hybrid DFT (HSE06) gives monoclinic Na4MgSi2Se6 (C2, #5) ([100] axis strained by -3%, remaining dimensions unchanged) a mean electron effective mass of 0.70 electron masses.
DFT (PBEsol) gives orthorhombic VNiSi (Pnma, #62) a volume of 11.9 Å³ per atom.
DFT (PBEsol) predicts that rhombohedral FeNi2Au (R-3m, #166) (+1.5% (0001) biaxial strain) has a density of states within about 0.2 eV of the Fermi level of 0.958 states/eV per atom, a mean Fermi velocity of 3.437 10⁵ m/s, a spin polarisation near the Fermi level of -65.35 %, a largest spin moment on one atom of 2.750 μB, an energy relative to the unstrained cell of 4.741 meV/atom and a mean in-plane stress, positive in tension of 3.871 GPa.
DFT (r2SCAN) gives hexagonal MnWP2 (P63/mmc, #194) a net magnetic moment of 0.63 μB per atom.
MACE-MPA-0 (machine-learned potential) gives Ca2TaSnO6 (R3) (remark: without LO-TO splitting) a highest zone-center phonon frequency of 700 cm⁻¹.
PBEsol+SOC predicts that full-Heusler ZrCo2Ga (Fm-3m) (-1% biaxial strain in the (001) plane) has a calculated band gap of 0.00 eV.
MACE-MPA-0 (machine-learned potential) predicts that rhombohedral FePd (R-3m, #166) has a formation energy of 0.01 eV per atom.
hybrid DFT (HSE06) gives monoclinic Ag3Rh3Ir6Al4 (Cm, #8) (in the Ag3Rh3Co6Al4 lattice) a calculated band gap of 0.00 eV.
DFT (PBEsol) predicts that orthorhombic SnGe3Se3Te (Amm2, #38) (-1% (100) biaxial strain) has a volume of 23.7 Å³ per atom.
r2SCAN+D3(BJ) predicts that monoclinic C4H3BrN2 (P21/c, #14) has a shortest distance from N to its first shell of neighbours of 1.331 Å and a longest distance from N to its first shell of neighbours of 1.335 Å.
PET-OMat-S (machine-learned potential) gives orthorhombic BaCaPb4 (Pnma, #62) (+4.5% (010) biaxial strain) an energy relative to the unstrained cell of 20.81 meV/atom and a mean in-plane stress, positive in tension of 1.932 GPa.
MACE-MPA-0 (machine-learned potential) predicts that Ti2Ir4Ni2B (I4/mmm) has a volume of 13.2 Å³ per atom.